At the vdW-DF-C09 level, Fe4Pd2Pt3(001) [C2/m] (15.3 Å slab) shows a WF of 4.86 eV.

At the GGA-PBEsol level, a (10-10) surface slab of La3NiPt2Sn3 (≈13-Å-thick layer with the outermost La substituted by Y, indices in the ordered crystal's lattice basis) shows a WF of 3.49 eV.

At the GGA-PBEsol level, a (110) surface slab of Ti2ZnZr3 (thickness ~9 Å, Hf replacing the outermost Ti atoms) shows a WF of 4.07 eV.

According to vdW-DF-cx, a (001) surface slab of Mg2Sc2Zr (≈11-Å-thick layer with the outermost Mg substituted by Ag, indices in the ordered crystal's lattice basis) (remark: doubtful) has a WF of 3.79 eV.